{"compound": "amorphous InGaZnO4 of low density (5.24 g/cm³)", "system": "O atom (bonded to 2 In and 2 Zn at 1.97 to 2.29 Å), defect-free, quenched sample 5", "method": "HSE06 on r2SCAN geometries", "remark": "such values missed their lab check; a learned potential made the glass", "oxygen-17 quadrupolar coupling C_Q [MHz]": -1.97}